Simulation summary

cubic titanium nitride (space group Fm-3m, no. 225), cobalt substitutional on nitrogen, chemical potentials bounded by the elemental phases or spontaneous vacancy formation, competing compounds not considered by RPBE on r2SCAN geometries (remark: not checked against measurements) → E_sol(Co), Ti-rich, μ_Co = E_bulk(Co) 3.02 eV, E_sol(Co), N-rich, μ_Co = E_bulk(Co) 4.78 eV
amorphous In-Ga-Zn-O (In:Ga:Zn = 2:1:2), O atom (bonded to 1 In, 1 Ga and 2 Zn; to 1 In, 1 Ga and 1 Zn without the defect; 3.15 Å from the defect) at an O vacancy (charge 0; the missing O was bonded to 2 In, 1 Ga and 1 Zn; nearest metals Zn at 1.5 Å, In at 1.9 Å, Ga at 2.5 Å, In at 2.6 Å and Zn at 3.1 Å) by r2SCAN (remark: not checked against measurements; a learned potential made the glass; with the core hole its sign may differ) → initial-state O 1s core-level binding energy shift relative to the O average in the defect-free film 0.10 eV, initial-state ΔBE(O 1s) vs. the same atom without the defect 0.07 eV
amorphous In-Ga-Zn-O (In:Ga:Zn = 1:3:6), O atom (bonded to 3 Ga; 3.25 Å from the defect) at an O vacancy (charge +2; the missing O was bonded to 1 Ga and 3 Zn; nearest metals Zn at 2.2 Å, Ga at 2.5 Å, Zn at 2.6 Å, Zn at 2.7 Å and Zn at 3.4 Å) by r2SCAN (remark: such values missed their lab check; a learned potential made the glass; the sign means little, as η is near 1) → ¹⁷O NMR quadrupolar coupling parameter C_Q 5.78 MHz, η (EFG) 0.90
anatase-phase TiO2 in which hafnium replaces 1 of the titanium atoms in 8 formula units, space group P-42m, zero stress, ideal anatase axes with a ≤ b by r2SCAN+rVV10 (remark: this method missed its lab check) → soft-mode wavenumber along a 100 cm-1, frequency of the soft mode polarized along b 100 cm-1, soft-mode wavenumber along c 307 cm-1, ratio of the soft-mode dielectric strength to the ionic permittivity along a 0.29, b-axis soft-mode contribution normalized to the b-axis ionic dielectric constant 0.29, ratio of the soft-mode dielectric strength to the ionic permittivity along c 0.41
the reaction HMe-amd* → Me-amd* + H* on Ir(111), HMe-amd: N,N'-dimethylacetamidine, Me-amd: N,N'-dimethylacetamidinate by harmonic transition-state theory on RPBE//rev-vdW-DF2 → log10(k_f/s⁻¹) at 200 °C 11.4, log10(k_f/s⁻¹) at 300 °C 11.9, log10(k_f/s⁻¹) at 400 °C 12.3, log10 of the reverse reaction rate per site in s⁻¹ at unit coverages and 300 °C 5.3, log10 of the reactive sticking coefficient at 300 °C -6.1
bare copper(111), reaction RuO4 → RuO3* + O* at a full inhibitor layer of trichloro(propyl)silane (bound by Si(nPr)Cl3 → SiC3H7Cl2* + Cl*; 2.0 per nm²), surface cell area 1.48 nm² by r2SCAN+rVV10 (remark: not checked against measurements; the inhibitors move aside, over an unknown barrier) → ΔE_r for forming the adsorbed products from the non-interacting reactants -4.08 eV
In3AlAs4 (space group P-43m), Cl on As's site, an ordered alloy, in the growth that favours it most, with chemical potentials relative to the elements of -2.31 eV for Cl and -0.72 eV for As by r2SCAN+rVV10 with HSE06 band edges (remark: not checked against measurements) → formation energy (charge +2, Fermi level at VBM) 0.15 eV, formation energy (charge 0, Fermi level at VBM) 1.87 eV, formation energy (charge -1, Fermi level at VBM) 3.62 eV, defect formation energy at mid-gap 1.19 eV
HCO* dissociation to CH* + O* at the (111) surface of molybdenum by harmonic transition-state theory on optB88-vdW//rev-vdW-DF2 (remark: the same calculation in rev-vdW-DF2 missed its lab check on barriers) → log10(k_f/s⁻¹) at 200 °C 8.5, log10(k_f/s⁻¹) at 300 °C 9.3, log10(k_f/s⁻¹) at 400 °C 9.9, log10 of the reverse reaction rate per site in s⁻¹ at unit coverages and 300 °C -3.8
reaction MoOCl4(g) + 7/2 SiH2I2(g) → MoSi2(s) + 5/6 SiCl4(g) + 2/3 SiClI3(g) + H2O(g) + 5 HI(g) by RPBE//rev-vdW-DF2 (remark: this method missed its lab check, putting depositions too far uphill) → electronic contribution to the reaction energy -0.32 eV, Δ_rG at 200 °C, p_i = 1 bar for every gas -1.88 eV, Δ_rG at 300 °C, p_i = 1 bar for every gas -2.19 eV, Δ_rG at 400 °C, p_i = 1 bar for every gas -2.51 eV
the gas-phase dissociation TaCl(OH) → Ta(OH) + Cl by B2GP-PLYP-D3(BJ)//ωB97X-D3(BJ) (remark: not checked against measurements; a ground state's spin is unsure; spin-contaminated) → bond dissociation energy D_0 5.25 eV
Ta(CH3)3(NH3)Cl2 adsorbed on N-terminated ε-TaN(10-11) by rev-vdW-DF2 (remark: some starts fell apart, so it may be short-lived) → net Bader charge of the adsorbate -0.67 e, adsorption-induced work function shift Δφ for a surface area of 1.12 nm² per adsorbate -0.10 eV, highest harmonic wavenumber of the adsorbate 3448 cm-1
bare TiSi2 (001) substrate (C54 phase), Hf atom (bonded to 4 N, and to 2 Si of the surface) of intact adsorbed Hf(NMe2)4, areal coverage of 0.64 per square nanometer by RPBE ΔSCF on r2SCAN+rVV10 geometries (remark: its lab check passed, but had no case like this; the thin slab distorts; the surface is metastable, as it has a lower form; its calibration, in a metal, may not carry over; less sure for a transition metal in a compound) → binding energy E_b of the hafnium 4f7/2 level with respect to the Fermi energy after calibration to one experimental line 15.30 eV
aqueous cleavage of the Si-N bond of Si(NH2)2(OH)-NHSiH3 (a cluster model of silicon nitride) by acetic acid, extra explicit waters: 3, etchant: 1 M, mechanism: associative, path: alternative to the lowest found by LC-ωPBE-D3(BJ)/SMD//B3LYP-D4 (remark: this method missed its lab check; ωB97M-V's Si-N barriers are far below those from measured etch rates) → overall free-energy barrier ΔG‡ (25 °C, largest climb from the reactants or any earlier minimum) 55.5 kJ/mol
4H-SiC (space group P63mc), interstitial C next to interstitial O, 4H polytype, charge +1, Cs symmetry by r2SCAN → average C–C bond length over 2 bonds to the defect C 1.456 Å, bond length r(O–C) in the defect centre 1.470 Å, total spin magnetic moment 1 Bohr magnetons
amorphous In-Ga-Zn oxide (In:Ga:Zn = 2:1:3), O atom (bonded to 1 In, 1 Ga and 2 Zn; 3.19 Å from the defect) at an O vacancy holding one H (charge +1; as H on metal; the missing O was bonded to 1 In, 1 Ga and 2 Zn; nearest metals Ga at 1.8 Å, Zn at 2.0 Å, Zn at 2.4 Å, In at 2.6 Å and Zn at 3.5 Å) by r2SCAN (remark: not checked against measurements; a learned potential made the glass; without the cell's charged background, about 0.2 eV higher per unit of positive charge; with the core hole its sign may differ) → initial-state O 1s core-level binding energy shift relative to the O average in the defect-free film 0.79 eV, initial-state ΔBE(O 1s) vs. the same atom without the defect 0.13 eV
the gas-phase dissociation NbOCl3⁻ → NbCl3 + O⁻ by ωB97M-V//ωB97X-D3(BJ) (remark: not checked against measurements; unsure, as CCSD(T) disagrees) → E_diss at 0 K 8.16 eV
gas-phase dissociative electron attachment e⁻ + GaMe2(OMe) → GaMe2⁻ + OCH3 by ωB97M-V//ωB97X-D3(BJ) (remark: not checked against measurements) → reaction threshold energy from thermochemistry at 0 K 3.04 eV
gaseous ReOCl2, name: dichlorooxorhenium by B2GP-PLYP-D3(BJ)//ωB97X-D3(BJ) (remark: not checked against measurements) → first vertical ionization energy 9.16 eV, vertical electron affinity 1.76 eV, AEA 1.91 eV, E(neutral) − E(anion) at the anion's equilibrium geometry 2.01 eV
m-zirconia, bismuth substitutional on zirconium, lowest-energy structure taken separately for each charge by HSE06 (remark: not checked against measurements) → relaxation volume (charge state +1, electron reservoir at the VBM) 3.0 Å3, relaxation volume at charge +1, Fermi level at the bottom of the conduction band 2.4 Å3, change in formation energy per unit tensile biaxial strain in the (001) plane for charge state +1 with the Fermi level at the valence band maximum 21 meV/%, ∂E_form/∂ε for [100] uniaxial loading with free lateral relaxation, tensile strain positive, charge +1, Fermi energy at the VBM 22 meV/%
amorphous TiO2 surface with an OH density of 4.1 nm⁻², reaction Ru(tmm)(CO)3 → Ru(tmm)(CO)2* + CO (Ru(tmm)(CO)3 = tricarbonyl(trimethylenemethane)ruthenium) at a full inhibitor layer of acetic acid (bound by AcOH + OH* → C2H3O2* + H2O; 4.1 per nm²), surface cell area 1.46 nm² by optB88-vdW//r2SCAN+rVV10 (remark: not checked against measurements; an unconfirmed saddle; one patch of a glass that a learned potential made) → transition-state energy relative to the separated reactants 0.90 eV, energy barrier with respect to the adsorbed state 1.88 eV, shift of the transition-state energy by the inhibitor, inhibited less uninhibited surface, each at its best site 0.18 eV
monoclinic HfO2(010) between TiN(001) electrodes with 3.7 more O per nm², Ti atom (bonded to 5 N at 2.00 to 2.12 Å and 1 O at 2.18 Å; bonded to the added O; 2.1 Å into the electrode from the electrode's outer plane) at O on N's site (4.2 Å into the electrode from the electrode's outer plane) in a stack by LAK ΔSCF on r2SCAN geometries (remark: atoms' shifts narrowly missed their lab check; one small model of the interface) → Ti 2p BE shift vs. the same atom without the defect -0.03 eV
amorphous In-Zn oxide (In:Zn = 5:1), Zn atom (bonded to 4 O at 1.89 to 2.01 Å), defect-free, quenched sample 2 by HSE06 on r2SCAN geometries (remark: such values missed their lab check; a learned potential made the glass) → ⁶⁷Zn quadrupolar coupling constant C_Q -15.3 MHz
methylated amorphous SiO2 with 2.8 Si-CH3/nm² and 1.4 OH/nm² (model of SiOCH), reaction O-H* + Ru(EtCp)2 → O-Ru(EtCp)* + EtCpH (Ru(EtCp)2 = bis(ethylcyclopentadienyl)ruthenium) at a full inhibitor layer of (dimethylamino)dimethyl(3,3,3-trifluoropropyl)silane (bound by SiMe2(C2H4CF3)(NMe2) + H* → SiC5H10F3* + C2H7N; 0.7 per nm²), 1.45 nm² periodic slab, gas held at 10 Pa by transition-state theory on r2SCAN+rVV10 (remark: not checked against measurements; an unconfirmed saddle; includes a rearrangement of the surface; one patch of a glass that a learned potential made; the slab may have a lower form; with estimated vibrations) → Arrhenius activation energy at 250 °C, relative to the adsorbed state 2.44 eV, log10 of the attempt frequency for reaction from the adsorbed state in s⁻¹ at 250 °C 13.2, common logarithm of the forward reaction rate coefficient (per second, from the adsorbed state) at 250 °C -10.3, log10 of the back-reaction rate constant in s⁻¹ at 250 °C 6.9, log10 of the reaction probability at 250 °C -23.6
single Mo adatom on Pt(1 ML, pseudomorphic)/W(110) by r2SCAN+rVV10 (remark: not checked against measurements; functionals disagree on its spin; the added element's arrangement is assumed) → adatom migration barrier for hopping in the most favourable direction 0.495 eV
cleavage of the Si-H bond in SiHF2-H by aqueous F⁻, 3 additional explicit water molecules, 1 M etchant, associative mechanism by r2SCAN-D4/SMD//B3LYP-D4 (remark: this method missed its lab check) → ΔG_RC relative to isolated reactants (T = 25 °C) 22.3 kJ/mol, ΔG(INT) vs. separated reactants (adduct, 25 °C) -19.4 kJ/mol, Gibbs energy of the second transition state relative to the separated reactants (Si-O forms, Si-H breaks and 3 H transfers, 25 °C) 51.5 kJ/mol, ΔG_PC relative to isolated reactants (T = 25 °C) -116.1 kJ/mol
amorphous In-Ga-Zn oxide (In:Ga:Zn = 2:1:1), O atom (neighbours In at 2.05 Å (which has 5 O), In at 2.12 Å (5 O), In at 2.13 Å (6 O)), defect-free, quenched sample 6 by HSE06 ΔSCF on r2SCAN geometries (remark: not checked against measurements; a learned potential made the glass) → O 1s core-level shift (CLS) from the mean O binding energy in the pristine film -0.26 eV
am-InGaZnO4, Zn atom (bonded to 4 O; 3.55 Å from the defect) at an O vacancy (charge +2; the missing O was bonded to 3 In and 1 Ga; nearest metals In at 2.2 Å, Ga at 2.2 Å, In at 2.4 Å, In at 2.9 Å and Zn at 3.5 Å) by r2SCAN (remark: such values missed their lab check; a learned potential made the glass) → ⁶⁷Zn quadrupolar coupling constant C_Q 17.3 MHz, η (EFG) 0.72
the gas-phase reaction TaCl4(OH) → TaCl4 + OH by ωB97M(2)//PBE0-D3(BJ) (remark: not checked against measurements) → BDE at 298 K 424.2 kJ/mol
Ru(0001)-(2×2) with 0.25 ML of O in hcp sites, Cl atom (in ClMoO2; bonded to Mo) of reacted MoO2Cl2 (split into ClMoO2 (on O and Ru) and Cl (on Ru)), areal coverage of 0.99 per square nanometer by r2SCAN on r2SCAN+rVV10 geometries (remark: other products may be lower) → atoms-in-molecules (AIM) charge on Cl in the ground state -0.48 e, Bader charge of Cl with the core hole (hole charge included) 0.04 e, Bader electrons gained by the adsorbate upon core-hole creation (overestimates the charge transfer) 0.79
amorphous Al2O3 surface with an OH density of 7.2 nm⁻², reaction O-H* + Mo(PhEt)2 → O-Mo(PhEt)(PhEt·H)* (Mo(PhEt)2 = bis(ethylbenzene)molybdenum) at a full inhibitor layer of bis(dimethylamino)dimethylsilane (bound by SiMe2(NMe2)2 + H* → SiC4H12N* + C2H7N; 1.8 per nm²), less one molecule per cell,, surface cell area 1.11 nm² by r2SCAN+rVV10 (remark: an unconfirmed saddle; one patch of a glass that a learned potential made; the slab has a lower form) → H–C distance of the forming or breaking bond in the activated complex 1.38 Å, Mo–O distance of the forming or breaking bond in the activated complex 2.08 Å, O–H distance of the forming or breaking bond in the activated complex 1.25 Å, Mo–C distance of the forming or breaking bond in the activated complex 3.17 Å
am-Ga2O3, Ga atom (bonded to 4 O at 1.83 to 1.94 Å), no defects, quench #3 by LAK on r2SCAN geometries (remark: such values missed their lab check; a learned potential made the glass) → ⁷¹Ga C_Q 21.0 MHz
an isolated pair of neutral He and Nb atoms, lowest electronic state found, head-on collision, by centre-of-mass energy by scalar-relativistic r2SCAN (remark: not checked against measurements) → closest-approach distance at 1000 eV 0.2592 Å, closest-approach distance at 3000 eV 0.1461 Å